formula, space group, case, theory, remark, result
cubic BaAuGa, "P213, #198", -, r²SCAN, -, main component Vzz of the EFG tensor at Au 39.4 ×10²¹ V/m²; quadrupole asymmetry parameter for gold 0.00
orthorhombic La4SbN2, "Cmcm, #63", -, r²SCAN, -, size of the N NMR quadrupolar coupling CQ 0.751 MHz; position of the highest-frequency peak in the nitrogen NQR spectrum 0.574 MHz
tetragonal rubidium tetraperoxotantalate (Rb3Ta(O2)4), "I-42m, #121", 300 K, r²SCAN, -, coherences' conductivity κC as a percentage of total lattice thermal conductivity 28
orthorhombic SrLaNi10, "Pmmm, #47", -, r2SCAN with spin–orbit coupling, -, magnetic anisotropy constant K 0.56 MJ/m³; E_MCA 0.059 meV per magnetic atom; μ₀H_a 4.8 T; magnetic hardness parameter κ 2.85; theoretical maximum energy product 17 kJ/m³
orthorhombic ordered Ba0.75Sr0.25O, "Cmmm, #65", "chlorine dopant on an oxygen site (ClO), lattice site 4h, frac. coords 0.26 0 0.5, in the growth limit where the defect forms most readily", r2SCAN with HSE06 band edges, further charges may be stable, formation energy with the Fermi level at midgap -0.53 eV
rhombohedral Na2AuZn3, "R-3m, #166", recoil-free γ-ray resonance absorption by gold-197, r²SCAN, -, electric quadrupole splitting at the gold nucleus -1.29 mm/s; main component Vzz of the EFG tensor at Au -12.2 ×10²¹ V/m²; quadrupole asymmetry parameter for gold 0.00
tetragonal LaAuGa3, "I-4m2, #119", recoil-free γ-ray resonance absorption by gold-197, r²SCAN, -, electric quadrupole splitting at the gold nucleus -1.93 mm/s; main component Vzz of the EFG tensor at Au -18.2 ×10²¹ V/m²; quadrupole asymmetry parameter for gold 0.00
amorphous HfSiO4, -, "interstitial Ag, mean over sites", HSE, this method missed its lab check; a learned potential made the glass; only 1 of 6 sites gave a value, "Et − EV, vertical transition +3 → +2 1.02 eV; vertical defect level below Ec, charge state +3 to +2 4.99 eV; Et − EV, vertical transition +1 → 0 5.51 eV; vertical defect level below Ec, charge state +1 to 0 0.42 eV"
monoclinic La4IrSe2S, "P2/m, #10", recoil-free γ-ray resonance absorption by iridium-193, r2SCAN+rVV10, -, electric quadrupole splitting at the iridium nucleus -7.02 mm/s; main component Vzz of the EFG tensor at Ir -45.4 ×10²¹ V/m²; quadrupole asymmetry parameter for iridium 0.16
AuSn4Te2Se, P2/m, 197Au Mössbauer spectrum, r2SCAN+rVV10, -, electric quadrupole splitting at the gold nucleus -1.11 mm/s; main component Vzz of the EFG tensor at Au -10.5 ×10²¹ V/m²; quadrupole asymmetry parameter for gold 0.02
hexagonal Y4AuC2S, "P-6m2, #187", -, r²SCAN, -, main component Vzz of the EFG tensor at Au 32.4 ×10²¹ V/m²; quadrupole asymmetry parameter for gold 0.00; size of the Au NMR quadrupolar coupling CQ 428 MHz; position of the highest-frequency peak in the gold NQR spectrum 214 MHz
TiFe2 on InAlAs2(110), -, -, r²SCAN, -, interfacial energy σ 0.77 J/m^2
monoclinic Nb2Mn3Ru, "C2, #5", -, r²SCAN, -, highest spin moment in any atom-centred sphere 3.02 μ_B
melt-quenched amorphous Si0.4286N0.5714, -, "osmium dopant on a silicon site (OsSi), site average", HSE, this method failed its lab check in oxides; a learned potential made the glass; often metastable, (2+/1+) thermodynamic transition level above the valence band edge 0.02 eV; (2+/1+) thermodynamic transition level below the conduction band edge 4.19 eV
trigonal La2O3(0001)/Bi2Se3O10(110) interface, -, -, r2SCAN+rVV10 with HSE06 band edges, this method missed its lab check, conduction band step from Bi2Se3O10 to La2O3 2.05 eV
Cu2Au2Ge, C2/m, 197Au Mössbauer spectrum, r²SCAN, -, electric quadrupole splitting at the gold nucleus -1.28 mm/s; main component Vzz of the EFG tensor at Au -11.6 ×10²¹ V/m²; quadrupole asymmetry parameter for gold 0.53